Simulation summary

rev-vdW-DF2 run on elementary step cyclo[C(CH2CH3)CH2CH2CH2CH2CH2]* → cyclo[C(CH2CH3)CH2CH2CH2CH2CH]* + H* on the Mo(321) surface (remark: this method missed its lab check) finished: intrinsic activation energy of the surface step, from the adsorbed reactant = 0.20 eV
rev-vdW-DF2 run on the reaction CH3CH2OH* → CH2CH2OH* + H* on Rh(111) precovered with 9.9 CO per nm², 1.01 nm² cell (remark: this method missed its lab check on clean surfaces' barriers) finished: intrinsic activation energy of the surface step, from the adsorbed reactant = 0.92 eV, activation energy of the reverse reaction from the separately adsorbed products = 0.38 eV, ΔETS relative to the clean surface (gas-phase reference for both) = 0.27 eV
optB88-vdW//rev-vdW-DF2 run on the reaction RuF5* → RuF4* + F* on Ru(0001) (remark: the same calculation in rev-vdW-DF2 missed its lab check) finished: intrinsic activation energy of the surface step, from the adsorbed reactant = 0.28 eV, apparent activation energy relative to the gas-phase reactant = -4.23 eV
rev-vdW-DF2 run on NH3(ads) → NH2(ads) + H(ads) on Ir(111) at a F precoverage of 7.8 nm⁻², surface cell area 1.03 nm² (remark: this method missed its lab check on clean surfaces' barriers) finished: intrinsic activation energy of the surface step, from the adsorbed reactant = 2.12 eV, activation energy of the reverse reaction from the separately adsorbed products = 0.92 eV, ΔETS relative to the clean surface (gas-phase reference for both) = -0.62 eV
r2SCAN+rVV10//rev-vdW-DF2 run on decomposition of surface-bound Ti(CH3)Cl to surface-bound TiCl and CH3 on silicon-terminated C54-TiSi2(111) (remark: the same calculation in rev-vdW-DF2 missed its lab check) finished: intrinsic activation energy of the surface step, from the adsorbed reactant = 0.10 eV
rev-vdW-DF2 run on reaction Ni(Me-amd)2* → Ni(CH3NC(CH3)NCH2)(Me-amd)* + H* on Al/Ni-terminated NiAl(110), Me-amd: N,N'-dimethylacetamidinate (remark: this method missed its lab check) finished: intrinsic activation energy of the surface step, from the adsorbed reactant = 1.11 eV, apparent activation energy relative to the gas-phase reactant = -2.23 eV